compound; symmetry; functional; volume per atom [Å^3/atom]
Tl12V4As2O21; P-31m; DFT (r2SCAN); 18.2